r2SCAN+rVV10 predicts that indium(I) bromide(150) surface (Cmcm, No. 63) has a specific surface energy of 0.27 J m-2.
r2SCAN+rVV10 predicts that La4 Li1 Te5(130) surface (I4, No. 79) has a specific surface energy of 0.54 J m-2.
DFT-r2SCAN gives Ca13 O48 Pb2 Tc2 Ti15(001) surface (P1, No. 1) a specific surface energy of 1.12 J m-2.
DFT-r2SCAN predicts that C1 Hf1 O32 Sc7 V7(101) surface (Fmm2, No. 42) has a specific surface energy of 0.85 J m-2.
r2SCAN+rVV10 predicts that sodium arsenide(111) surface (Fm-3m, No. 225) (remark: may be polar) has a specific surface energy of 0.63 J m-2.
r2SCAN+rVV10 gives Ge3 Rh2 Te3(010) surface (P-1, No. 2) (remark: perhaps lowered by a distortion) a specific surface energy of 0.66 J m-2.
DFT-r2SCAN predicts that beta-molybdenum monoboride(130) surface (Cmcm, No. 63) has a specific surface energy of 2.77 J m-2.
DFT-r2SCAN predicts that Be7 Co4 Si1 V3(211) surface (Fm-3m, No. 225) has a specific surface energy of 2.91 J m-2.
DFT-r2SCAN gives In4 Ir1 La12(211) surface (Im-3m, No. 229) a specific surface energy of 0.81 J m-2.
DFT-r2SCAN predicts that Au3 Cu1 In2 Zr2(112) surface (P-4m2, No. 115) has a specific surface energy of 1.19 J m-2.
r2SCAN+rVV10 predicts that Bi2 K6 O1(21-31) surface (R-3, No. 148) has a specific surface energy of 0.40 J m-2.
r2SCAN+rVV10 predicts that the (001) surface of Ba3SrC6 (P-1) has a specific surface energy of 0.76 J m-2.